Calculated properties

- low-density amorphous InGaZnO4 (5.53 g/cm³), O atom (of a hydroxyl; neighbours Zn at 1.97 Å (which has 4 O), Ga at 2.21 Å (5 O), In at 2.25 Å (6 O); H at 0.968 Å; 0.97 Å from the defect) at interstitial H (charge +1; as a hydroxyl; nearest metals Zn at 2.5 Å, Ga at 2.7 Å, In at 2.8 Å, Zn at 2.9 Å and Zn at 3.0 Å), spectrum broadened by 1 eV, photon energies calibrated using the experimental ZnO peak: r²SCAN with a full core hole (remark: such values missed their lab check; a learned potential made the glass) E_onset (O K-edge, σ = 0.25 Mb) 533.43 eV, absorption-weighted mean photon energy ⟨E⟩ at the O K edge from 528 to 548 eV 539.42 eV, O K-edge NEXAFS peak position (1st of 3) 535.9 eV, O K-edge XAS peak position (peak 2 of 3) 539.4 eV, photon energy at the 3rd of 3 O K-edge absorption maxima 541.7 eV
- amorphous indium gallium zinc oxide with an atomic ratio of In:Ga:Zn = 3:1:1, O atom (neighbours Zn at 1.88 Å (which has 4 O), Zn at 1.97 Å (4 O), In at 2.09 Å (5 O)), quenched sample no. 6, free of defects, convolved with a 1 eV broadening function, energies calibrated on the observed peak of ZnO: r²SCAN with a full core hole (remark: such values missed their lab check; a learned potential made the glass) E_onset (O K-edge, σ = 0.25 Mb) 530.89 eV, absorption-weighted mean photon energy ⟨E⟩ at the O K edge from 528 to 548 eV 538.34 eV, O K-edge NEXAFS peak position (1st of 3) 533.0 eV, O K-edge XAS peak position (peak 2 of 3) 536.9 eV, photon energy at the 3rd of 3 O K-edge absorption maxima 540.5 eV
- amorphous ternary oxide containing gallium and zinc in a mole ratio of 5 to 1, O atom (neighbours Ga at 1.83 Å (which has 4 O), Ga at 1.83 Å (4 O), Ga at 1.98 Å (5 O)), quenched sample no. 7, free of defects, convolved with a 1 eV broadening function, energies calibrated on the observed peak of ZnO: r²SCAN with half a core hole (remark: such values missed their lab check; a learned potential made the glass) E_onset (O K-edge, σ = 0.25 Mb) 532.95 eV, absorption-weighted mean photon energy ⟨E⟩ at the O K edge from 528 to 548 eV 539.62 eV, O K-edge NEXAFS peak position (1st of 3) 538.6 eV, O K-edge XAS peak position (peak 2 of 3) 540.8 eV, photon energy at the 3rd of 3 O K-edge absorption maxima 544.9 eV
- amorphous indium gallium zinc oxide with an atomic ratio of In:Ga:Zn = 3:1:2, O atom (neighbours Zn at 2.04 Å (which has 4 O), In at 2.07 Å (6 O), In at 2.24 Å (5 O), In at 2.29 Å (5 O); 2.71 Å from the defect) at an O vacancy (charge 0; the missing O was bonded to 3 In; nearest metals In at 1.3 Å, In at 1.9 Å, In at 2.6 Å, In at 3.6 Å and Zn at 3.8 Å), spectrum broadened by 1 eV, photon energies calibrated using the experimental ZnO peak: r²SCAN with a full core hole (remark: such values missed their lab check; a learned potential made the glass) E_onset (O K-edge, σ = 0.25 Mb) 530.90 eV, absorption-weighted mean photon energy ⟨E⟩ at the O K edge from 528 to 548 eV 538.48 eV, O K-edge NEXAFS peak position (1st of 3) 533.7 eV, O K-edge XAS peak position (peak 2 of 3) 537.9 eV, photon energy at the 3rd of 3 O K-edge absorption maxima 546.4 eV
- amorphous indium gallium zinc oxide with an atomic ratio of In:Ga:Zn = 1:3:6, O atom (of a hydroxyl; neighbours Ga at 1.96 Å (which has 5 O), Zn at 2.00 Å (4 O); H at 0.976 Å; 0.98 Å from the defect) at interstitial H (charge +1; as a hydroxyl; nearest metals Ga at 2.4 Å, Zn at 2.6 Å, Zn at 2.6 Å, Ga at 2.8 Å and Zn at 3.1 Å), spectrum broadened by 1 eV, photon energies calibrated using the experimental ZnO peak: LAK with a full core hole on r²SCAN geometries (remark: such values missed their lab check; a learned potential made the glass) E_onset (O K-edge, σ = 0.25 Mb) 533.60 eV, absorption-weighted mean photon energy ⟨E⟩ at the O K edge from 528 to 548 eV 539.45 eV, O K-edge NEXAFS peak position (1st of 3) 535.8 eV, O K-edge XAS peak position (peak 2 of 3) 538.7 eV, photon energy at the 3rd of 3 O K-edge absorption maxima 542.2 eV
- amorphous In-Ga oxide (In:Ga = 1:5), O atom (neighbours Ga at 1.90 Å (which has 4 O), Ga at 1.98 Å (4 O), Ga at 2.01 Å (4 O); 1.87 Å from the defect) at an O vacancy (charge +2; the missing O was bonded to 3 Ga; nearest metals Ga at 1.8 Å, Ga at 1.9 Å, Ga at 3.3 Å, Ga at 3.5 Å and Ga at 3.6 Å), 1 eV broadening, energy scale calibrated to ZnO's measured peak: r²SCAN with half a core hole (remark: such values missed their lab check; a learned potential made the glass; includes a lasting rearrangement of the glass) E_onset (O K-edge, σ = 0.25 Mb) 532.42 eV, absorption-weighted mean photon energy ⟨E⟩ at the O K edge from 528 to 548 eV 538.92 eV, O K-edge NEXAFS peak position (1st of 4) 533.8 eV, O K-edge XAS peak position (peak 2 of 4) 537.0 eV, photon energy at the 3rd of 4 O K-edge absorption maxima 539.3 eV, O K-edge XANES peak energy (peak 4 of 4) 541.7 eV
- amorphous indium gallium zinc oxide with an atomic ratio of In:Ga:Zn = 10:1:1, O atom (neighbours In at 2.15 Å (which has 5 O), In at 2.17 Å (6 O), In at 2.20 Å (6 O), In at 2.24 Å (6 O)), quenched sample no. 7, free of defects, convolved with a 1 eV broadening function, energies calibrated on the observed peak of ZnO: LAK with a full core hole on r²SCAN geometries (remark: such values missed their lab check; a learned potential made the glass) E_onset (O K-edge, σ = 0.25 Mb) 531.47 eV, absorption-weighted mean photon energy ⟨E⟩ at the O K edge from 528 to 548 eV 538.31 eV, O K-edge NEXAFS peak position (1st of 3) 533.3 eV, O K-edge XAS peak position (peak 2 of 3) 535.8 eV, photon energy at the 3rd of 3 O K-edge absorption maxima 538.2 eV
- In2O3 in the amorphous phase, O atom (neighbours In at 2.10 Å (which has 5 O), In at 2.16 Å (6 O), In at 2.19 Å (6 O)), defect-free quenched model 2 in its rearranged, lower-energy state, convolved with a 1 eV broadening function, energy axis calibrated on the observed ZnO peak: r²SCAN with a full core hole (remark: such values missed their lab check; a learned potential made the glass) E_onset (O K-edge, σ = 0.25 Mb) 530.83 eV, absorption-weighted mean photon energy ⟨E⟩ at the O K edge from 528 to 548 eV 538.09 eV, O K-edge NEXAFS peak position (1st of 2) 533.2 eV, O K-edge XAS peak position (peak 2 of 2) 536.7 eV
- amorphous indium gallium zinc oxide with an atomic ratio of In:Ga:Zn = 1:4:1, O atom (neighbours Ga at 1.91 Å (which has 4 O), Zn at 1.98 Å (4 O), In at 2.12 Å (6 O), In at 2.24 Å (5 O)), quenched sample no. 7, free of defects, convolved with a 1 eV broadening function, energies calibrated on the observed peak of ZnO: r²SCAN with half a core hole (remark: such values missed their lab check; a learned potential made the glass) E_onset (O K-edge, σ = 0.25 Mb) 532.58 eV, absorption-weighted mean photon energy ⟨E⟩ at the O K edge from 528 to 548 eV 538.92 eV, O K-edge NEXAFS peak position (1st of 3) 534.1 eV, O K-edge XAS peak position (peak 2 of 3) 535.4 eV, photon energy at the 3rd of 3 O K-edge absorption maxima 538.1 eV
- amorphous In-Ga oxide (In:Ga = 1:1), O atom (neighbours Ga at 1.99 Å (which has 5 O), In at 2.15 Å (5 O), In at 2.18 Å (6 O), In at 2.45 Å (5 O); 2.8 Å from the defect) at an O vacancy (charge +2; the missing O was bonded to 3 In; nearest metals In at 2.7 Å, In at 2.7 Å, Ga at 2.8 Å, In at 2.9 Å and In at 3.2 Å), 1 eV broadening, energy scale calibrated to ZnO's measured peak: r²SCAN with a full core hole (remark: such values missed their lab check; a learned potential made the glass) E_onset (O K-edge, σ = 0.25 Mb) 531.61 eV, absorption-weighted mean photon energy ⟨E⟩ at the O K edge from 528 to 548 eV 538.44 eV, O K-edge NEXAFS peak position (1st of 3) 533.5 eV, O K-edge XAS peak position (peak 2 of 3) 538.7 eV, photon energy at the 3rd of 3 O K-edge absorption maxima 541.7 eV
- amorphous ternary oxide containing indium and zinc in a mole ratio of 5 to 1, O atom (neighbours In at 2.11 Å (which has 5 O), In at 2.13 Å (6 O), In at 2.30 Å (5 O), In at 2.38 Å (6 O); 1.7 Å from the defect) at an O vacancy (charge +2; the missing O was bonded to 3 In; nearest metals In at 2.0 Å, In at 2.3 Å, In at 2.7 Å, In at 3.2 Å and In at 3.3 Å), spectrum broadened by 1 eV, photon energies calibrated using the experimental ZnO peak: r²SCAN with half a core hole (remark: such values missed their lab check; a learned potential made the glass) E_onset (O K-edge, σ = 0.25 Mb) 531.22 eV, absorption-weighted mean photon energy ⟨E⟩ at the O K edge from 528 to 548 eV 538.06 eV, O K-edge NEXAFS peak position (1st of 3) 533.1 eV, O K-edge XAS peak position (peak 2 of 3) 537.4 eV, photon energy at the 3rd of 3 O K-edge absorption maxima 540.2 eV
- amorphous indium gallium zinc oxide with an atomic ratio of In:Ga:Zn = 2:2:1, O atom (neighbours Ga at 1.86 Å (which has 5 O), Ga at 1.90 Å (5 O), Zn at 2.02 Å (5 O)), quenched sample no. 5, free of defects, convolved with a 1 eV broadening function, energies calibrated on the observed peak of ZnO: r²SCAN with half a core hole (remark: such values missed their lab check; a learned potential made the glass) E_onset (O K-edge, σ = 0.25 Mb) 532.26 eV, absorption-weighted mean photon energy ⟨E⟩ at the O K edge from 528 to 548 eV 539.42 eV, O K-edge NEXAFS peak position (1st of 4) 535.4 eV, O K-edge XAS peak position (peak 2 of 4) 537.8 eV, photon energy at the 3rd of 4 O K-edge absorption maxima 541.9 eV, O K-edge XANES peak energy (peak 4 of 4) 545.6 eV